Computed values

Q: What does r²SCAN-L give for NbSe8TaY2 [C2] (remark: doubtful: it includes the strain energy of another functional's geometry)?
A: The ΔE_mix vs. C2/c YNbSe4 and C2/c YTaSe4 is -0.181 meV/atom.